First-principles data

Formula & Space group & Theory & Result \\
\hline
CaAg2SiTe4 & I-42m & r²SCAN+rVV10 & Ag 4d electron count per atom (filled states) 9.9; barycentre of the filled part of the Ag 4d band referenced to the valence band edge Ev -3.86 eV; Si 3p electron count per atom (filled states) 2.5; Te 5s electron count per atom (filled states) 1.8; barycentre of the filled part of the Te 5s band referenced to the valence band edge Ev -11.11 eV; Te 5p electron count per atom (filled states) 4.7 \\
V2Co9Ga & P4/mmm & r2SCAN & V 3d electron count per atom (filled states) 3.9; occupied V 3d band center relative to the Fermi level -2.82 eV; Co 3d electron count per atom (filled states) 7.8; occupied Co 3d band center relative to the Fermi level -2.52 eV; Ga 4s electron count per atom (filled states) 1.3; occupied Ga 4s band center relative to the Fermi level -7.95 eV \\
Hf2MnPd & P4/mmm & r2SCAN & Hf 5d electron count per atom (filled states) 3.0; occupied Hf 5d band center relative to the Fermi level -2.59 eV; Mn 3d electron count per atom (filled states) 6.0; occupied Mn 3d band center relative to the Fermi level -1.56 eV; Pd 4d electron count per atom (filled states) 9.2; occupied Pd 4d band center relative to the Fermi level -4.12 eV \\
Ti₂Rh & I4/mmm & r2SCAN & Ti 3d electron count per atom (filled states) 2.9; occupied Ti 3d band center relative to the Fermi level -1.68 eV; Rh 4d electron count per atom (filled states) 8.3; occupied Rh 4d band center relative to the Fermi level -3.44 eV \\